We ran DFT (r2SCAN) on OsNb2 [P42/mnm] and found that its E_f is -0.3 eV atom⁻¹.